DFT results

ordered AlP0.6As0.4 (I-4m2) (-0.75% (110) biaxial strain) was studied in PET-OMat-S+D3(BJ) (machine-learned potential), where its volume equals 21.1 Å³/atom.